| compound | symmetry | case | functional | remark | result |
|---|---|---|---|---|---|
| davemaoite (CaSiO3) | Pm-3m | - | PBEsol | - | hole effective mass (harmonic mean over directions) 0.858 m_e |
| tetragonal Ti2CO | P4/mmm | - | r2SCAN | - | calculated band-gap energy 0.0 eV |
| Sc2IrCo | Fm-3m | - | LDA | doubtful: it includes the strain energy of another functional's geometry | enthalpy of formation -0.8 eV/atom |
| trigonal molybdenum tungsten oxide (MoWO6) | P3 | 1 + 1 superlattice | r²SCAN-L | - | electron effective mass m* 1.23 m_e |